Calculated properties

| crystal | symmetry | method | remark | ΔE_mix vs. I4/mmm CaPd₂P₄ and I4/mmm CaPd₂As₄ [meV atom⁻¹] |
|---|---|---|---|---|
| Pd₂CaAsP₃ | Imm2, orthorhombic | PET-MAD-S 1.6 (machine-learned potential) | doubtful: the cell and its end members may not have kept one structure | 17.07 |
| CaPd2As2P2 | Immm | HSE | doubtful: the cell and its end members may not have kept one structure | 29.14 |
| Pd₂CaAs₃P | Imm2, orthorhombic | revTPSS | doubtful: it includes the strain energy of another functional's geometry | 13.25 |